We ran LAK on Hf2CuAs4 (space group P-4m2) and found that its density of states within about 0.2 eV of the Fermi level is 0.167 states/eV per atom. We ran GGA-PBEsol on Mg2Pd3Ga (space group P-3m1) (on the lattice of Mg2Pd3Sn) and found that its density of states within about 0.2 eV of the Fermi level is 0.416 states/eV per atom, its Drude plasma energy (mean over directions) is 6.881 eV, its Drude plasma energy (in the basal plane) is 6.958 eV, its Drude plasma energy (along c) is 6.726 eV, its resistivity times mean free path, ρλ (mean over directions) is 9.057 10⁻¹⁶ Ω m² and its resistivity times mean free path, ρλ (in the basal plane) is 8.808 10⁻¹⁶ Ω m². We ran r²SCAN on Ti3C (space group R-3c) (lattice fixed to that of Ti3O) and found that its density of states within about 0.2 eV of the Fermi level is 0.684 states/eV per atom. We ran GGA-PBEsol on HfSi4C3Ge2 (space group Cm) and found that its density of states within about 0.2 eV of the Fermi level is 0.287 states/eV per atom. When VMo2 (space group C2/m) is calculated with GGA-PBEsol, the density of states within about 0.2 eV of the Fermi level is 0.557 states/eV per atom, the shear modulus (Hill average) is 106.0 GPa, the Young's modulus (Hill average) is 279.2 GPa, the Poisson's ratio (Hill average) is 0.318, the longitudinal speed of sound in a polycrystal is 6.539 km/s and the transverse speed of sound in a polycrystal is 3.380 km/s. When Hf3ZnAl2 (space group P4/mmm) is calculated with r²SCAN+rVV10+SOC, the density of states within about 0.2 eV of the Fermi level is 0.757 states/eV per atom. We ran LDA on Nb4Ni (space group C2/m) (lattice fixed to that of Nb4Pd) and found that its density of states within about 0.2 eV of the Fermi level is 1.040 states/eV per atom. When δ-NbNi3 is calculated with r²SCAN, the density of states within about 0.2 eV of the Fermi level is 0.627 states/eV per atom.